DFT results

substitutional Mo at a site 2.2 Å below the Rh(111) surface
functional: rev-vdW-DF2
remark: this method missed its lab check on pure metals
substitution energy (Mo taken from solid Mo, Rh returned to solid Rh): -1.46 eV
segregation energy (from the like site 4.3 Å deep, negative if this site is favored): -0.44 eV

B_Mo in MoSi2(112) (tetragonal, Si-terminated, site depth 1.1 Å), structural relaxation displaces boron from the site
functional: RPBE on rescaled rev-vdW-DF2 geometries
remark: the same calculation in rev-vdW-DF2 missed its lab check on pure metals; metastable, as a structure with a displaced host atom lies lower
substitution energy (B taken from gaseous BH3 minus 3/2 H2, Mo returned to solid Mo): 3.19 eV

Pt in place of one Ni atom 1.7 Å below the Ni/Si-terminated NiSi(111) surface, axes b < a < c
functional: BEEF-vdW on rescaled rev-vdW-DF2 geometries
remark: the same calculation in rev-vdW-DF2 missed its lab check on pure metals
substitution energy (Pt taken from solid Pt, Ni returned to ferromagnetic solid Ni): -0.23 eV
segregation energy (from the like site 4.0 Å deep, negative if this site is favored): -0.10 eV

Zn in place of one Si atom in the top plane of the Si-terminated MnP-type RhSi(011) surface, shortest axis b, longest axis c
functional: RPBE on rescaled rev-vdW-DF2 geometries
remark: the same calculation in rev-vdW-DF2 missed its lab check on pure metals
substitution energy (Zn taken from solid Zn, Si returned to solid Si): 0.74 eV
segregation energy (from the like site 4.2 Å deep, negative if this site is favored): -0.77 eV

substitutional Ga at the Cu site 1.0 Å below the Al-terminated θ-CuAl2(001) surface
functional: rev-vdW-DF2
remark: this method missed its lab check on pure metals
substitution energy (Ga taken from gaseous GaH3 minus 3/2 H2, Cu returned to solid Cu): -1.02 eV
segregation energy (from the like site 3.5 Å deep, negative if this site is favored): -0.34 eV

Al/Ni-terminated (110) face of NiAl with one iodine atom substituted at a top-layer aluminum site, structural relaxation displaces iodine from the site
functional: BEEF-vdW on rescaled rev-vdW-DF2 geometries
remark: the same calculation in rev-vdW-DF2 missed its lab check on pure metals; metastable, as the impurity lies lower away from the site
substitution energy (I taken from gaseous HI minus ½ H2, Al returned to solid Al): 0.54 eV
segregation energy (from the like site 4.2 Å deep, negative if this site is favored): -4.15 eV

F_Si in TiSi2(111) (C54 phase, Si termination, depth 4.4 Å), lattice constants ordered a < b < c
functional: RPBE on rescaled rev-vdW-DF2 geometries
remark: the same calculation in rev-vdW-DF2 missed its lab check on pure metals; the clean surface is partly reconstructed
substitution energy (F taken from gaseous HF minus ½ H2, Si returned to solid Si): 2.26 eV

S_Mo substitutional defect in the outermost plane of the stepped Mo(321) facet
functional: BEEF-vdW on rescaled rev-vdW-DF2 geometries
remark: the same calculation in rev-vdW-DF2 missed its lab check on pure metals
substitution energy (S taken from gaseous H2S minus H2, Mo returned to solid Mo): -2.41 eV
segregation energy (from the like site 4.0 Å deep, negative if this site is favored): -3.90 eV

substitutional P at a site 2.1 Å below the Cu(111) surface
functional: rev-vdW-DF2
remark: this method missed its lab check on pure metals
substitution energy (P taken from gaseous PH3 minus 3/2 H2, Cu returned to solid Cu): -0.16 eV
segregation energy (from the like site 4.1 Å deep, negative if this site is favored): 0.01 eV

Zr substituting for one Al atom at a depth of 2.8 Å in Al-terminated RuAl(100)
functional: RPBE on rescaled rev-vdW-DF2 geometries
remark: the same calculation in rev-vdW-DF2 missed its lab check on pure metals
substitution energy (Zr taken from solid Zr, Al returned to solid Al): 0.03 eV
segregation energy (from the like site 5.8 Å deep, negative if this site is favored): 0.11 eV

I in place of one Si atom 0.4 Å below the Si-terminated TaSi2(10-12) surface, I relaxes off the site
functional: r2SCAN+rVV10 on rescaled rev-vdW-DF2 geometries
remark: the same calculation in rev-vdW-DF2 missed its lab check on pure metals
substitution energy (I taken from gaseous HI minus ½ H2, Si returned to solid Si): -1.30 eV
segregation energy (from the like site 4.2 Å deep, negative if this site is favored): -5.30 eV

substitutional Al at a site 2.1 Å below the Ru(0001) surface
functional: RPBE on rescaled rev-vdW-DF2 geometries
remark: the same calculation in rev-vdW-DF2 missed its lab check on pure metals
substitution energy (Al taken from solid Al, Ru returned to solid Ru): -0.87 eV
segregation energy (from the like site 4.2 Å deep, negative if this site is favored): -0.23 eV

I substituting for one Si atom at a depth of 6.1 Å in Si-terminated CoSi2(111)
functional: rev-vdW-DF2
remark: this method missed its lab check on pure metals; the thin clean slab is slightly more stable with its upper planes slid
substitution energy (I taken from gaseous HI minus ½ H2, Si returned to solid Si): 3.29 eV

Zn substituting for one Al atom at a depth of 2.5 Å in Al/Sc-terminated Al3Sc(111)
functional: rev-vdW-DF2
remark: this method missed its lab check on pure metals
substitution energy (Zn taken from solid Zn, Al returned to solid Al): 0.24 eV
segregation energy (from the like site 4.9 Å deep, negative if this site is favored): 0.09 eV

NbSi2(10-12) slab with one Sn atom substituted at the Nb site 1.2 Å below its Si-terminated surface, structural relaxation displaces tin from the site
functional: BEEF-vdW on rescaled rev-vdW-DF2 geometries
remark: the same calculation in rev-vdW-DF2 missed its lab check on pure metals
substitution energy (Sn taken from solid α-Sn, Nb returned to solid Nb): 1.72 eV
segregation energy (from the like site 4.1 Å deep, negative if this site is favored): -3.01 eV